{"compound": "Zn₂Nb₂Te₅", "space_group": "#1", "method": "r²SCAN+rVV10", "remark": "the magnetic order is undecided", "largest atomic moment [μB]": 1.15, "magnetisation [T]": 0.00, "size of the spin polarisation at Fermi level [%]": 2, "lead of parallel spins over the best other order [meV per magnetic atom]": -19}
{"compound": "GeMoO₄", "space_group": "#7", "method": "r2SCAN", "largest atomic moment [μB]": 0.23, "magnetisation [T]": 0.00, "size of the spin polarisation at Fermi level [%]": 0.00}
{"compound": "TiMo₆S₈", "space_group": "#148", "method": "r2SCAN", "largest atomic moment [μB]": 1.17, "magnetisation [T]": 0.00, "size of the spin polarisation at Fermi level [%]": 0.00, "lead of parallel spins over the best other order [meV per magnetic atom]": -11}
{"compound": "ZnHfRuO₆", "space_group": "#150", "method": "r2SCAN", "largest atomic moment [μB]": 1.23, "magnetisation [T]": 0.23, "size of the spin polarisation at Fermi level [%]": 100, "lead of parallel spins over the best other order [meV per magnetic atom]": 12}
{"compound": "Ti₂WCo₉", "space_group": "#164", "method": "r2SCAN", "largest atomic moment [μB]": 1.12, "magnetisation [T]": 0.55, "size of the spin polarisation at Fermi level [%]": 93}
{"compound": "SnV₂O₅", "space_group": "#14", "method": "r²SCAN+U+rVV10", "largest atomic moment [μB]": 1.49, "magnetisation [T]": 0.00, "lead of parallel spins over the best other order [meV per magnetic atom]": -8}
{"compound": "Li6FeCr(CO3)2(PO4)2", "space_group": "Pm", "method": "r²SCAN+U", "largest atomic moment [μB]": 3.41, "magnetisation [T]": 0.00, "lead of parallel spins over the best other order [meV per magnetic atom]": -3}
{"compound": "CuRuO₂", "space_group": "#11", "method": "r2SCAN", "largest atomic moment [μB]": 0.63, "magnetisation [T]": 0.00, "lead of parallel spins over the best other order [meV per magnetic atom]": -1}
{"compound": "Nb2VO3", "space_group": "P4/mmm", "method": "r2SCAN", "largest atomic moment [μB]": 1.29, "magnetisation [T]": 0.00, "size of the spin polarisation at Fermi level [%]": 0.00, "lead of parallel spins over the best other order [meV per magnetic atom]": -5}
{"compound": "InTiF₄", "space_group": "#52", "method": "r²SCAN+U", "largest atomic moment [μB]": 0.70, "magnetisation [T]": 0.00, "lead of parallel spins over the best other order [meV per magnetic atom]": -4}
{"compound": "MoIrAl3", "space_group": "Cmcm", "method": "r2SCAN", "remark": "the magnetic order is undecided", "largest atomic moment [μB]": 0.45, "magnetisation [T]": 0.11, "size of the spin polarisation at Fermi level [%]": 35, "lead of parallel spins over the best other order [meV per magnetic atom]": 3}
{"compound": "Mn₄Ni₃PdCu₈", "space_group": "#123", "method": "r2SCAN", "largest atomic moment [μB]": 3.79, "magnetisation [T]": 0.00, "size of the spin polarisation at Fermi level [%]": 0.00, "lead of parallel spins over the best other order [meV per magnetic atom]": -86}
{"compound": "CrNiSi₂", "space_group": "#4", "method": "r2SCAN", "remark": "the magnetic order is undecided", "largest atomic moment [μB]": 0.89, "magnetisation [T]": 0.23, "size of the spin polarisation at Fermi level [%]": 30, "lead of parallel spins over the best other order [meV per magnetic atom]": 2}
{"compound": "Bi₂MnSnS₆", "space_group": "#146", "method": "r²SCAN+rVV10", "largest atomic moment [μB]": 4.27, "magnetisation [T]": 0.00, "lead of parallel spins over the best other order [meV per magnetic atom]": -14}
{"compound": "V₂ZnSn₂", "space_group": "#64", "method": "r2SCAN", "largest atomic moment [μB]": 1.64, "magnetisation [T]": 0.00, "size of the spin polarisation at Fermi level [%]": 0.00}
{"compound": "FeScRuO5", "space_group": "I4/mmm", "method": "r²SCAN+U", "largest atomic moment [μB]": 3.70, "magnetisation [T]": 0.00, "lead of parallel spins over the best other order [meV per magnetic atom]": -147}